Q: What does r2SCAN give for BiCd2AlCl4 in I41/amd?
A: The ΔH$_f$ is -1.11 eV/atom.

Q: What does r2SCAN+rVV10 give for VAg$_3$Se$_4$ in P$\bar{4}$3m?
A: The ΔH$_f$ is -0.33 eV/atom.

Q: What does r2SCAN+rVV10 give for HfPd$_2$S$_6$ in R$\bar{3}$m?
A: The ΔH$_f$ is -0.76 eV/atom.

Q: What does r2SCAN give for Ti$_4$La$_2$O$_{11}$ in P6$_3$?
A: The ΔH$_f$ is -3.47 eV/atom.

Task: estimate the r2SCAN result for Pt$_3$CaO$_7$ in R$\bar{3}$.
Answer: ΔH$_f$ -1.09 eV/atom

Task: estimate the r2SCAN+rVV10 result for Ba3ZnAl2Si3 in P-62m.
Answer: ΔH$_f$ -0.49 eV/atom

Task: estimate the r2SCAN+rVV10 result for BiLa$_2$Te in R$\bar{3}$m.
Answer: ΔH$_f$ -1.59 eV/atom

Q: What does r2SCAN+rVV10 give for Zn$_9$Mg$_3$As$_8$ in I2$_1$2$_1$2$_1$ (spin-paired calculation)?
A: The ΔH$_f$ is -0.34 eV/atom.